According to rev-vdW-DF2, HfZrPd3Ag [Imm2] has a calculated VBM–CBM gap of 0.0 eV.